Ag6InAl (P4/mmm), Pt substituting for Ag (next to 8 Ag, 2 Al and 2 In), 1 in 24; OFR2 (remark: doubtful: it includes the strain energy of another functional's geometry); substitution energy E_sub -0.82 eV
Zn3As2O6 (P21/c); TM; conduction-band effective mass 0.95 m_0